We ran transition-state theory on rev-vdW-DF2//r2SCAN+rVV10 on the reaction [C11H19O2]* + HfCl4 → Cl* + [C11H19O2]HfCl3* at a full inhibitor layer of 2,2,6,6-tetramethyl-3,5-heptanedione (enol) (bound by Hthd + OH* → C11H19O2* + H2O; 1.7 per nm²) on non-crystalline HfO<sub>2</sub> with 6.7 surface OH groups per square nanometer (1.19 nm² cell, gas at 10 Pa) (remark: not checked against measurements; an unconfirmed saddle; one patch of a glass that a learned potential made; with estimated vibrations) and found that its Arrhenius activation energy of the reaction from the adsorbed state (250 °C) is 0.49 eV, its log10 of the rate constant of the reaction from the adsorbed state in s⁻¹ (250 °C) is 6.6 and its log10 of the forward rate per site in s⁻¹, ignoring the reverse reaction (250 °C) is -3.5.